Boltzmann equation in the hybrid HSE06 gives the silver indium gallium oxide Ag₂InGaO₄ (P3̄m1) a κph anisotropy ratio (max/min, 300 K, HSE06-BTE) of 1.65, a lowest principal lattice thermal conductivity (LTC) at 300 K from an HSE06 phonon BTE calculation of 10.17 W/(m K), a mean phonon Γ/ω (HSE06, 300 K) of 2.5 % and a mean phonon thermal conductivity at 300 K from Boltzmann transport with the HSE06 hybrid functional of 12.36 W/(m K). DFT (r2SCAN) predicts that the tungsten manganese boride WMn₂B₄ (Immm) has a net magnetic moment μ of 0.60 μ_B/atom. r²SCAN+rVV10 gives the magnesium mercury zinc selenide Mg₂HgZnSe₄ (I4̄2m) an E_f of -0.98 eV atom⁻¹. DFT (r2SCAN) gives the ZrGe₄O₁₀ (1̄12) surface (P1̄) an E_surf of 1.06 J m⁻².